{"compound": "MgCd3ZnTe5", "space_group": "R3m, rhombohedral", "system": "(11-20) facet, 6.8 Å thin film", "method": "PBEsol", "mean NN distance [Å]": 2.713, "slab thickness between the outermost nuclei [Å]": 5.017, "minimum atomic pair distance r_min [Å]": 2.577}
{"compound": "LiInS2", "space_group": "R3m, rhombohedral", "system": "(11-20) facet, 7.5 Å thin film", "method": "PBEsol", "mean NN distance [Å]": 2.451, "slab thickness between the outermost nuclei [Å]": 6.436, "minimum atomic pair distance r_min [Å]": 2.407}
{"compound": "Al2B2As3Sb", "space_group": "Cm", "system": "(010) surface, 5.6 Å film", "method": "PBEsol", "mean NN distance [Å]": 2.196, "slab thickness between the outermost nuclei [Å]": 4.466, "minimum atomic pair distance r_min [Å]": 2.039}
{"compound": "MoGeSi", "space_group": "I4mm, tetragonal", "system": "(1 0 0) facet, 6.5 Å thin film", "method": "PBEsol", "mean NN distance [Å]": 2.561, "slab thickness between the outermost nuclei [Å]": 5.009, "minimum atomic pair distance r_min [Å]": 2.516}
{"compound": "InCu2Sb", "space_group": "P-6m2, hexagonal", "system": "(11-20) facet, 8.4 Å thin film", "method": "PBE", "mean NN distance [Å]": 2.607, "slab thickness between the outermost nuclei [Å]": 6.459, "minimum atomic pair distance r_min [Å]": 2.490}
{"compound": "MgZnCl4", "space_group": "C2/m", "system": "sheet, 1 layer", "method": "PBE+D3(BJ)", "mean NN distance [Å]": 2.481, "vertical height h between the lowest and highest atoms [Å]": 2.781, "lattice parameter along the a axis [Å]": 3.585, "unit-cell parameter b [Å]": 12.40}
{"compound": "Ta2S5", "space_group": "C2/m, monoclinic", "system": "atomically thin sheet, thickness of 2 layers", "method": "PBE+D3(BJ)", "mean NN distance [Å]": 2.403, "vertical height h between the lowest and highest atoms [Å]": 10.15, "mean interlayer spacing ⟨d⟩ [Å]": 5.549}
{"compound": "C49 TiSi2", "space_group": "Cmcm, orthorhombic", "system": "(0 0 1) facet, 12.5 Å thin film", "method": "PBE", "mean NN distance [Å]": 2.486, "slab thickness between the outermost nuclei [Å]": 10.98, "minimum atomic pair distance r_min [Å]": 2.375}
{"compound": "Sn4C3Ge", "space_group": "P3m1", "system": "(11-20) surface, 9.4 Å film", "method": "PBE", "mean NN distance [Å]": 2.234, "slab thickness between the outermost nuclei [Å]": 9.428, "minimum atomic pair distance r_min [Å]": 2.061}
{"compound": "ordered GaP0.5Sb0.5", "space_group": "P3m1, trigonal", "system": "(11-20) facet, 8.1 Å thin film", "method": "PBEsol", "mean NN distance [Å]": 2.404, "slab thickness between the outermost nuclei [Å]": 7.180, "minimum atomic pair distance r_min [Å]": 2.306}
{"compound": "NiAl6", "space_group": "R-3m, rhombohedral", "system": "(11-20) facet, 5.6 Å thin film", "method": "PBEsol", "mean NN distance [Å]": 2.596, "slab thickness between the outermost nuclei [Å]": 4.217, "minimum atomic pair distance r_min [Å]": 2.317}
{"compound": "alpha-Ga", "system": "(0 1 0) facet, 11.5 Å thin film", "method": "PBEsol", "mean NN distance [Å]": 2.596, "slab thickness between the outermost nuclei [Å]": 9.523, "minimum atomic pair distance r_min [Å]": 2.550}
{"compound": "Ga3PSb2", "space_group": "Imm2, orthorhombic", "system": "(1 0 0) facet, 6.2 Å thin film", "method": "r²SCAN", "mean NN distance [Å]": 2.451, "slab thickness between the outermost nuclei [Å]": 4.806, "minimum atomic pair distance r_min [Å]": 2.318}
{"compound": "wurtzite CuCl", "space_group": "P63mc", "system": "(10-10) surface, 6.6 Å film", "method": "PBE", "mean NN distance [Å]": 2.270, "slab thickness between the outermost nuclei [Å]": 3.859, "minimum atomic pair distance r_min [Å]": 2.225}
{"compound": "ordered Hf0.5Ti0.5Si2", "space_group": "F222, orthorhombic", "system": "(1 1 0) facet, 8.5 Å thin film", "method": "PBE", "mean NN distance [Å]": 2.544, "slab thickness between the outermost nuclei [Å]": 7.737, "minimum atomic pair distance r_min [Å]": 2.459}
{"compound": "CoB", "space_group": "Pnma", "system": "(001) surface, 5.8 Å film", "method": "PBEsol", "mean NN distance [Å]": 1.886, "slab thickness between the outermost nuclei [Å]": 4.577, "minimum atomic pair distance r_min [Å]": 1.726}
{"compound": "LaNi2Ge2", "space_group": "I4/mmm", "system": "(100) surface, 8.3 Å film", "method": "PBEsol", "mean NN distance [Å]": 2.450, "slab thickness between the outermost nuclei [Å]": 6.591, "minimum atomic pair distance r_min [Å]": 2.313}
{"compound": "double perovskite Sr2MgWO6", "space_group": "I4/m, tetragonal", "system": "(1 0 0) facet, 8.3 Å thin film", "method": "PBEsol", "mean NN distance [Å]": 1.985, "slab thickness between the outermost nuclei [Å]": 7.762, "minimum atomic pair distance r_min [Å]": 1.808}
{"compound": "Fe3Ge", "system": "thin (111)-oriented layer, t ≈ 8 Å, outermost Fe atoms replaced with Pt", "method": "PBEsol", "mean NN distance [Å]": 2.500, "vertical height h between the lowest and highest atoms [Å]": 6.855, "distance from a substituted site to the nearest host atom in the film [Å]": 2.547}
{"compound": "CaGe", "space_group": "Cmcm, orthorhombic", "system": "(0 0 1) facet, 11.8 Å thin film", "method": "LDA", "mean NN distance [Å]": 2.778, "slab thickness between the outermost nuclei [Å]": 10.23, "minimum atomic pair distance r_min [Å]": 2.481}
{"compound": "GdSb", "system": "thin (001)-oriented layer, t ≈ 9 Å, outermost Gd atoms replaced with Y", "method": "LDA", "mean NN distance [Å]": 3.006, "vertical height h between the lowest and highest atoms [Å]": 6.258, "distance from a substituted site to the nearest host atom in the film [Å]": 2.948}
{"compound": "hexagonal ReB2", "space_group": "P6_3/mmc, hexagonal", "system": "(10-10) facet, 10.1 Å thin film", "method": "PBE", "mean NN distance [Å]": 1.922, "slab thickness between the outermost nuclei [Å]": 8.106, "minimum atomic pair distance r_min [Å]": 1.724}
{"compound": "HfSiSe", "space_group": "P4/nmm", "system": "(100) surface, 7.2 Å film", "method": "r²SCAN", "mean NN distance [Å]": 2.599, "slab thickness between the outermost nuclei [Å]": 5.965, "minimum atomic pair distance r_min [Å]": 2.457}
{"compound": "Y3AlN4", "space_group": "R-3m, rhombohedral", "system": "(11-20) facet, 8.3 Å thin film", "method": "PBEsol", "mean NN distance [Å]": 2.168, "slab thickness between the outermost nuclei [Å]": 6.826, "minimum atomic pair distance r_min [Å]": 1.921}
{"compound": "Ni2Cu3", "space_group": "R-3m", "system": "(10-11) surface, 6.4 Å film", "method": "PBEsol", "mean NN distance [Å]": 2.409, "slab thickness between the outermost nuclei [Å]": 5.554, "minimum atomic pair distance r_min [Å]": 2.360}
{"compound": "tetragonal SiS2", "space_group": "I-42d, tetragonal", "system": "(1 1 0) facet, 6.0 Å thin film", "method": "PBE", "mean NN distance [Å]": 2.057, "slab thickness between the outermost nuclei [Å]": 5.991, "minimum atomic pair distance r_min [Å]": 1.952}
{"compound": "GeSnSTe", "space_group": "Amm2, orthorhombic", "system": "atomically thin sheet, thickness of 3 layers", "method": "rev-vdW-DF2", "mean NN distance [Å]": 2.663, "vertical height h between the lowest and highest atoms [Å]": 14.89, "mean interlayer spacing ⟨d⟩ [Å]": 5.962}
{"compound": "TiNbB2", "space_group": "Amm2, orthorhombic", "system": "(0 1 0) facet, 9.8 Å thin film", "method": "r²SCAN", "mean NN distance [Å]": 2.060, "slab thickness between the outermost nuclei [Å]": 8.097, "minimum atomic pair distance r_min [Å]": 1.749}
{"compound": "NaYZnN2", "space_group": "I4mm", "system": "(100) surface, 7.1 Å film", "method": "PBE", "mean NN distance [Å]": 2.012, "slab thickness between the outermost nuclei [Å]": 5.431, "minimum atomic pair distance r_min [Å]": 1.804}
{"compound": "rhombohedral GeSe", "system": "atomically thin sheet, thickness of 2 layers", "method": "rev-vdW-DF2", "mean NN distance [Å]": 2.555, "vertical height h between the lowest and highest atoms [Å]": 5.962}
{"compound": "Mo3InSe3", "space_group": "P6_3/m, hexagonal", "system": "(0001) facet, 11.2 Å thin film", "method": "PBEsol", "mean NN distance [Å]": 2.644, "slab thickness between the outermost nuclei [Å]": 9.027, "minimum atomic pair distance r_min [Å]": 2.463}
{"compound": "Pt2GeSi", "space_group": "Pmma", "system": "(100) surface, 4.9 Å film", "method": "PBEsol", "mean NN distance [Å]": 2.447, "slab thickness between the outermost nuclei [Å]": 2.552, "minimum atomic pair distance r_min [Å]": 2.430}